Calculated properties

Compound, Case, Functional, Average P–C bond length over 2 bonds to the defect P [Å]
4H-silicon carbide, "(P_Si–Ti_Si) defect complex, 4H polytype, charge 0, C1 symmetry", RPBE at r2SCAN's lattice, 1.799